Calculations on the yttrium indium oxide Y3InO6 (R-3, no. 148) with r2SCAN meta-GGA yield a compression modulus of 153 GPa.
Calculations on Cs2Ba(SeO3)2 (R-3m) with r2SCAN meta-GGA yield a compression modulus of 31 GPa.
With r2SCAN meta-GGA, we obtain for Cr4Al intermetallic (I4/m, no. 87) a compression modulus of 114 GPa.
Calculations on Ti2NH (P3m1) with r2SCAN meta-GGA yield a compression modulus of 203 GPa.
Calculations on V2Mn4Al3 intermetallic (P-3m1, no. 164) with r2SCAN meta-GGA yield a compression modulus of 103 GPa.
With r2SCAN meta-GGA, we obtain for the zinc hafnium oxide ZnHfO3 (R-3c, no. 167) a compression modulus of 204 GPa.
Calculations on the titanium niobium carbide Ti3NbC (C2/m, no. 12) with r2SCAN meta-GGA yield a compression modulus of 153 GPa.
Calculations on the magnesium gallium tin nitride MgGa2SnN4 (Pc, no. 7) with r2SCAN meta-GGA yield a compression modulus of 163 GPa.